Computed values

DFT (r2SCAN) run on WNa5SbSe8 [C2, no. 5], (010) surface finished: surface energy = 0.1 J/m²
DFT (r2SCAN) run on Al2La2O [Fd-3m, no. 227], (331) surface finished: surface energy = 1.0 J/m²
DFT (r2SCAN) run on W11Cu21Se4S40 [P1, no. 1], (001) surface finished: surface energy = 0.5 J/m²
r²SCAN+rVV10 run on niobium oxytribromide [P-421m, no. 113], (210) surface finished: surface energy = 0.1 J/m²
DFT (r2SCAN) run on NbTi3LaN5 [Pmmn, no. 59], (001) surface finished: surface energy = 1.1 J/m²
DFT (r2SCAN) run on RbYTeSe [R3m], (11-20) surface finished: surface energy = 0.5 J/m²
DFT (r2SCAN) run on OsTi2 [P-3m1, no. 164], (01-12) surface finished: surface energy = 2.4 J/m²
DFT (r2SCAN) run on Cu6NiGe [P4/mmm, no. 123], (001) surface, spin-unpolarized finished: surface energy = 1.4 J/m²
r²SCAN+rVV10 run on In2SiSe4 [I222, no. 23], (011) surface finished: surface energy = 0.2 J/m²
DFT (r2SCAN) run on Ca6TiO8 [Fm-3m], (210) surface finished: surface energy = 1.2 J/m²
DFT (r2SCAN) run on Be2GeSiN4 [I-4, no. 82], (102) surface (remark: may be polar) finished: surface energy = 2.6 J/m²
DFT (PBEsol) run on CePt12 [I4/mmm], (110) surface finished: surface energy = 1.6 J/m²
DFT (r2SCAN) run on Co2Fe3B3 [I-42m, no. 121], (101) surface finished: surface energy = 2.5 J/m²
DFT (r2SCAN) run on TaBiNa6O8 [P2, no. 3], (010) surface (remark: may be polar) finished: surface energy = 0.7 J/m²
DFT (r2SCAN) run on BiYTeO6 [P212121, no. 19], (101) surface finished: surface energy = 0.9 J/m²
r²SCAN+rVV10 run on Bi2NiSc2 [R3m, no. 160], (0001) surface, spin-unpolarized finished: surface energy = 1.3 J/m²
r²SCAN+rVV10 run on Al2Mg5Te8 [I-4m2, no. 119], (100) surface finished: surface energy = 0.4 J/m²
r²SCAN+U run on Ni(BF4)F [I-4], (110) surface finished: surface energy = 0.4 J/m²
r²SCAN+rVV10 run on RhCuGa2 [P4222], (111) surface finished: surface energy = 1.7 J/m²
r²SCAN+U run on Mg2Ca7N6 [C2/m, no. 12], (100) surface finished: surface energy = 0.9 J/m²
DFT (r2SCAN) run on Er6Cu2Al [Immm], (011) surface finished: surface energy = 1.3 J/m²
DFT (r2SCAN) run on RuZrB [Pmma, no. 51], (211) surface finished: surface energy = 2.6 J/m²
DFT (r2SCAN) run on Nb11TaSi11B [Imm2, no. 44], (121) surface finished: surface energy = 1.9 J/m²
r²SCAN+rVV10 run on IrSiTe [P21/c, no. 14], (001) surface finished: surface energy = 1.4 J/m²
DFT (r2SCAN) run on TaTi2B6 [P6/mmm, no. 191], (20-21) surface finished: surface energy = 3.2 J/m²
DFT (r2SCAN) run on Si39C41 [P-4], (120) surface (remark: may be polar) finished: surface energy = 3.7 J/m²
DFT (r2SCAN) run on Y5Ge3 [P63/mcm, no. 193], (10-11) surface finished: surface energy = 1.4 J/m²
DFT (r2SCAN) run on RuLa2 [Pnma, no. 62], (001) surface finished: surface energy = 0.7 J/m²
DFT (r2SCAN) run on Mo15N16 [Cm, no. 8], (10-1) surface finished: surface energy = 2.2 J/m²
DFT (r2SCAN) run on ScBiBa2O6 [Fm-3m, no. 225], (100) surface finished: surface energy = 1.1 J/m²
DFT (r2SCAN) run on PdMg2Li [Fm-3m, no. 225], (111) surface finished: surface energy = 0.9 J/m²
DFT (r2SCAN) run on Al2Fe3Si3 [P-1, no. 2], (10-2) surface, spin-unpolarized finished: surface energy = 2.1 J/m²